DFT results

r²SCAN predicts that HfTaTi₂O₈ in Pmmm, no. 47 has a net magnetic moment μ of 0.07 Bohr magnetons per atom.